Calculated properties

| Compound | Symmetry | System | Method | Remark | Result |
|---|---|---|---|---|---|
| Ru_Al substitutional defect at the Σ7 (321)[1̄11] symmetric tilt GB in NiAl (CsCl type) | - | substituting on the most compressed Al site, one solute atom per 0.92 nm² | r2SCAN | not checked against measurements | energy change on moving the solute from a substitutional site in bulk NiAl to the segregation site -0.36 eV |
| the aqueous conversion of [B(C2H3O2)2(OH)(H2O)] (tetrahedral, singlet, ligand bound by 2 carboxyl O) to [B(C2H3O2)(C2H4O2)(OH)2] (tetrahedral, singlet, ligand bound by 2 carboxyl O, protonated at carboxyl O) | - | balanced by liquid water; ligand, in any protonation state: acetate | r²SCAN-D4/SMD//B3LYP-D4 with no outer waters | not checked against measurements | standard ΔG at 25 °C -6.8 kJ mol⁻¹ |
| clean α-Al₂O₃(0001) surface with an adsorbed Nb_6 cluster | - | lowest form found, unreacted with the surface | PBEsol | the same calculation in r2SCAN+rVV10 missed its lab check | island binding energy per atom with respect to well-separated adatoms (> 0 if bound) 2.23 eV; binding energy of one atom to the rest of the adsorbed cluster, relative to an isolated adatom (positive if bound) 2.55 eV; energy per metal atom referenced to the bulk phase of the metal 1.97 eV; energy required to break up into separate 4- and 2-atom clusters on the surface 3.57 eV; energy required to break up into separate 3- and 3-atom clusters on the surface 2.97 eV |
| gas-phase abstraction Cu(hfac)(vtms) + H → Cu(Si(CH2)(CH3)2(CHCH2))(hfac) + H2 | - | hfac: hexafluoroacetylacetonate, vtms: vinyltrimethylsilane, SiC5H12 | PW6B95-D3(BJ)//ωB97X-D3(BJ) | the same calculation in ωB97M-V missed its lab check on activation energies | ΔH‡(298 K) relative to separated reactants on the doublet surface 28.5 kJ mol⁻¹ |
| outward diffusion of F at the stepped Rh(211) surface | - | the most weakly bound atom of an adsorbed layer of 5.6 F atoms/nm² (4 per cell), with the others left on the surface, from its most stable site 2.15 to 4.3 Å deep to that up to 2.15 Å deep | RPBE on rescaled rev-vdW-DF2 geometries | not checked against measurements; the saddle leads to a state with a displaced host atom; not the effective barrier, as the route passes a lower minimum that would trap the atom | energy of the saddle point relative to the starting site, without zero-point energy 0.22 eV |
| amorphous 10:1:1 indium-gallium-zinc oxide | - | O atom (neighbours Ga at 1.87 Å (which has 4 O), Ga at 1.88 Å (4 O), In at 2.07 Å (4 O)), defect-free, quenched sample 6, 1 eV broadening, energy scale calibrated to ZnO's measured peak | LAK with a full core hole on r²SCAN geometries | such values missed their lab check; a learned potential made the glass | X-ray absorption onset E_onset at the O K edge (0.25 Mb criterion) 532.30 eV; centre of gravity of the oxygen K-edge X-ray absorption spectrum over 528–548 eV 538.45 eV; O K-edge XANES peak energy (peak 1 of 4) 534.3 eV; photon energy of O K-edge absorption peak 2 of 4 535.8 eV; O K-edge absorption peak energy (3rd of 4 peaks) 538.5 eV; energy position of peak 4 of 4 in the O K-edge X-ray absorption near-edge structure 546.9 eV |
| amorphous In-Zn oxide (In:Zn = 5:1) | - | O atom (bonded to 3 In and 1 Zn; 3.51 Å from the defect) at interstitial H (charge -1; as H on metal; nearest metals In at 1.9 Å, In at 2.0 Å, Zn at 2.7 Å, In at 2.9 Å and In at 3.5 Å) | HSE06 on r²SCAN geometries | such values missed their lab check; a learned potential made the glass; usually not the lowest form at this charge; includes a lasting rearrangement of the glass | ¹⁷O NMR quadrupolar coupling parameter C_Q -2.74 MHz |
| Ir1 Si1 | Pnma | interstitial chromium atom | r2SCAN | - | q_Bader(Cr) 0.73 e; Cr magnetic moment 1.83 Bohr magnetons; trace of the relaxation volume tensor 15.8 Å³; d_min(Cr-Si) 2.28 Å; d_min(Cr-Ir) 2.50 Å |
| In on Hf's site near the interface of amorphous HfO2 on amorphous In2O3 | - | 2.2 Å into the amorphous HfO2 from interface 1, at a site bonded to 6 O | TASK | one site in one model; shallow levels aren't counted | thermodynamically stable charge state with E_F at the valence band maximum of amorphous In₂O₃ 1 e; stable charge q with the Fermi energy at the amorphous In₂O₃ conduction-band edge -1 e |
| Ga1 N1 | - | pair made of a zinc atom occupying a gallium lattice site and a scandium atom occupying a gallium lattice site, charge 0, spin 1/2, about Cs symmetry, nucleus: Ga with 4 N at 1.91 to 1.95 Å, 3.82 Å from the atom with the most spin, mean of 2 alike | HSE06 | - | ⁶⁹Ga quadrupole coupling constant -6.57 MHz; η 0.15; site spin magnetisation (Voronoi-cell integration) -0.002 electrons; atomic s spin population ρ_s (PAW sphere) -0.001 electrons; integrated p spin density inside the atomic PAW sphere -0.002 electrons; d-projected spin magnetization within the atom's PAW sphere 0.002 electrons |
| amorphous indium zinc oxide with an atomic In:Zn ratio of 1:5 | - | O atom (bonded to 1 In and 3 Zn; 4.00 Å from the defect) at interstitial H (charge -1; as a hydroxyl; nearest metals Zn at 2.3 Å, Zn at 2.5 Å, Zn at 2.5 Å, Zn at 2.5 Å and In at 2.8 Å) | HSE06 on r²SCAN geometries | such values missed their lab check; a learned potential made the glass; it may ionize in a larger cell; metals trap two of the electrons, and in HSE06 such forms are almost never as stable as charge +1; includes a lasting rearrangement of the glass | ¹⁷O NMR quadrupolar coupling parameter C_Q -1.94 MHz |
| monoclinic HfO₂ | - | pair made of the oxygen self-interstitial and a tin atom occupying a hafnium lattice site, charge +1, spin 1/2, about C1 symmetry, nucleus: Hf with 8 O at 2.09 to 2.27 Å, 2.16 Å from the atom with the most spin | HSE06 | the isotropic part lacks core polarization | principal component of A(¹⁷⁷Hf) with the smallest absolute value -15.5 MHz; principal component of A(¹⁷⁷Hf) with the second-largest magnitude -16.3 MHz; hafnium-177 hyperfine interaction tensor eigenvalue farthest from zero -17.4 MHz |
| gaseous SeBr2 | - | name: selenium dibromide | binary-encounter-Bethe (BEB) theory on Hartree-Fock orbitals with an ωB97M-V threshold | this method missed its lab check | peak value of the total electron ionisation cross-section Q_ion 11.9 Å² |
| Pt thermal ALD on Pt(111) with PtF₆ as the precursor and Si₂H₆ as the co-reactant | - | doses: 10 Pa for 2 s then 100 Pa for 10 s, with 5 s purges | a mean-field microkinetic model on RPBE//rev-vdW-DF2 (worse than guessing on published processes) | this model missed its lab check; some by-products' volatility is assumed; saturation is unsure, as dense layers rebuild the surface; no growth of Pt; that may be false, as this functional puts deposition too far uphill | net per-cycle Pt growth at 100 °C -0.013 atoms/nm² |
| 4H-SiC | P63mc | interstitial Si, 4H polytype, charge +1, spin 1/2, about C1 symmetry, nucleus: Si with 4 C at 1.87 to 1.89 Å, 2.93 Å from the atom with the most spin | DD-PBE0 on HSE06 geometries | this charge is never the stable one; probably depends on the cell's size; sensitive to the k-mesh | site spin magnetisation (Voronoi-cell integration) 0.028 electrons |
| anatase (TiO₂) | - | titanium vacancy, net spin 1 μB at charge -1 and 0 μB at charge -2, in a metastable form at charge -2 | r2SCAN | one charge is never the lowest (negative U) | mass-weighted lattice relaxation ΔQ between the -1 and -2 charge states 2.00 amu^½ Å; maximum ionic displacement between the -1 and -2 charge states 0.16 Å |
| amorphous In-Ga oxide (In:Ga = 1:1) | - | O atom (neighbours Ga at 1.90 Å (which has 4 O), Ga at 1.96 Å (4 O), In at 2.13 Å (5 O)), defect-free, quenched sample 8, 1 eV broadening, energy scale calibrated to ZnO's measured peak | r²SCAN with a full core hole | such values missed their lab check; a learned potential made the glass | X-ray absorption onset E_onset at the O K edge (0.25 Mb criterion) 532.14 eV; centre of gravity of the oxygen K-edge X-ray absorption spectrum over 528–548 eV 538.42 eV; O K-edge XANES peak energy (peak 1 of 2) 534.2 eV; photon energy of O K-edge absorption peak 2 of 2 538.0 eV |
| WOCl₄(g) + 2 H₂(g) = W(s) + (1/2) O₂(g) + 4 HCl(g) | - | - | rev-vdW-DF2 | this method missed its lab check, putting depositions too far uphill | reaction energy (electronic) 3.76 eV; reaction free energy at 200 °C with each gas at 1 bar 2.67 eV; reaction free energy at 300 °C with each gas at 1 bar 2.45 eV; reaction free energy at 400 °C with each gas at 1 bar 2.23 eV |
| amorphous gallium zinc oxide with an atomic Ga:Zn ratio of 1:1 | - | O atom (bonded to 2 Ga and 1 Zn; 2.69 Å from the defect) at an O vacancy (charge +2; the missing O was bonded to 2 Ga and 1 Zn; nearest metals Ga at 1.9 Å, Zn at 2.0 Å, Ga at 2.7 Å, Ga at 3.3 Å and Zn at 3.4 Å) | r2SCAN | such values missed their lab check; a learned potential made the glass | ¹⁷O NMR quadrupolar coupling parameter C_Q -5.35 MHz; quadrupole asymmetry parameter η 0.78 |
| WH₂(CH₃)₄ + H₂ → WH₃(CH₃)₃ + CH₄ protolysis transition state in the gas phase | - | singlet path | ωB97X-D3(BJ) | - | distance between the W and C atoms of the bond being broken 2.35 Å; Mayer bond order for the W-C bond being cleaved 0.71; hydrogen–hydrogen separation in the breaking bond 0.99 Å; Mayer BO (H-H, breaking) 0.37; W-H distance (forming bond) 1.82 Å; Mayer bond order between the bond-forming W and H atoms 0.54 |
| [CuI(H₂O)₄]+ + I- = [CuI₂(H₂O)₃] + H₂O (aqueous) | - | - | ωB97M-V/SMD//B3LYP-D4 with 12 explicit outer waters | this method missed its lab check; the method's mean absolute error on like measurements is 2.5 log units | log K for binding at 25 °C -1.6; ΔG°_rxn(25 °C) 9.3 kJ mol⁻¹ |
| the gas-phase reaction Al(Me-amd)3 + H2O → Al(OH)(Me-amd)2 + HMe-amd | - | Me-amd: N,N'-dimethylacetamidinato | transition-state theory on r²SCAN-D4//PBE0-D3(BJ) | not checked against measurements; the saddle lies below the separated products; the reactants first form a complex; the barrier from the reactants' complex may be much higher | log10(k′/s⁻¹), with k′ the pseudo-first-order rate constant at 100 Pa co-reactant and 200 °C 4.7; log10(k′/s⁻¹), with k′ the pseudo-first-order rate constant at 100 Pa co-reactant and 300 °C 4.2; log10(k′/s⁻¹), with k′ the pseudo-first-order rate constant at 100 Pa co-reactant and 400 °C 3.8 |
| Al(MeCp)I2 adsorbed on Al-terminated D023-ZrAl3(110) | - | - | r²SCAN+rVV10//rev-vdW-DF2 | the same calculation in rev-vdW-DF2 missed its lab check; some starts fell apart, so it may be short-lived | adsorption energy (negative values indicate binding) -2.45 eV; energy of formation from Al(s), CH₄(g), HI(g) and H₂(g) 2.52 eV |
| wurtzite CaO with 2 Be for Ca in 16 formula units | - | one quasi-random cell, stress-free | r²SCAN+rVV10 | not checked against measurements; the wurtzite cell's phonons weren't tested | energy difference from the rocksalt polymorph 181.8 meV per formula unit |